Simulation summary

Task: estimate the r2SCAN+rVV10 result for a T-phase (P4mm) PbZr0.5Ti0.5O3 (001) layer between two grounded Rh (001) contacts (16 cation planes thick, ending in (Zr,Ti)O2 below and PbO above, ordered alloy, fcc Rh strained to fit the film, single domain, polarized away from the top interface, at the interface that the polarization points away from) (remark: not checked against measurements; the electrode is strained by up to 6.0%; an interface reacted).
Answer: areal density of O(film)–Rh(electrode) contacts 15.7 per nm², shortest contact distance between film O and electrode Rh atoms 1.97 Å, average O(film)–Rh(electrode) contact distance 2.14 Å, areal density of Pb(film)–Rh(electrode) contacts 12.6 per nm², shortest contact distance between film Pb and electrode Rh atoms 2.96 Å and average Pb(film)–Rh(electrode) contact distance 3.01 Å